Calculated properties

- reaction Co(CO)2(NO)(N2)(g) + e⁻ → Co(CO)2(NO)(g) + N2⁺(g) + 2e⁻: ωB97M-V//ωB97X-D3(BJ) (remark: not checked against measurements; spin-contaminated) thermochemical threshold energy at 0 K 16.41 eV
- ion-pair production in the gas phase (e + SiHCl2I → SiHCl2⁺ + I⁻ + e): r²SCAN-D4//ωB97X-D3(BJ) (remark: not checked against measurements) thermochemical threshold energy at 0 K 7.96 eV
- gas-phase dissociative electron attachment e⁻ + HfCp2Cl2 → HfCp2Cl + Cl⁻: B2GP-PLYP-D3(BJ)//ωB97X-D3(BJ) (remark: not checked against measurements) thermochemical threshold energy at 0 K 1.21 eV
- dissociative electron ionisation of an isolated SnHCl3 molecule into SnCl3⁺, atomic hydrogen and 2 outgoing electrons: ωB97M-V//ωB97X-D3(BJ) (remark: not checked against measurements) thermochemical threshold energy at 0 K 11.61 eV